Computed values

wurtzite GeC
functional: evGW0@r²SCAN
calculated VBM–CBM gap: 3.29 eV